Simulation summary

ordered ScIn0.5Ga0.5O3 (R-3), R-3 order with 33% unlike pairs; DFT (PBEsol); formation energy -2.64 eV per atom
AgAlGeS4 (I-4), +2% uniaxial strain along [001]; PET-OMAD-S+D3(BJ) (machine-learned potential); volume 20.8 Å³ per atom
scandium vanadium oxide Sc3VO6 (R3); DFT (r2SCAN); formation energy -3.52 eV per atom
ordered Cd0.5Mg0.5Se0.5Te0.5 (Pmn21), on the lattice of HgMgSeTe; DFT (PBEsol); calculated band gap 1.04 eV
LaLuAsBi (R3m), +3% biaxial strain in the (0001) plane; DFT-LDA; density of states within about 0.2 eV of the Fermi level 0.158 states/eV per atom; mean Fermi velocity 5.096 10⁵ m/s
yttrium arsenide Y3As2 (R-3m); DFT (PBEsol); elastic constant C33 105.9 GPa; elastic constant C44 17.01 GPa; Poisson's ratio (Hill average) 0.318; longitudinal speed of sound in a polycrystal 4.204 km/s; transverse speed of sound in a polycrystal 2.174 km/s; elastic Debye temperature 241.8 K
ZrIr7 (Fm-3m); PET-OMat-S (machine-learned potential); formation energy -0.36 eV per atom
intermetallic Sc2Zr3Co2 (C2/m), at 3 GPa; DFT (r2SCAN); density of states within about 0.2 eV of the Fermi level 1.052 states/eV per atom